Crystal  Space group  Method  E_mix (ref. LiTi2S4 and CuTi2S4, both Fd-3m) [meV/atom]
Ti4CuLiS8  #216  DFT (PBEsol)  3.008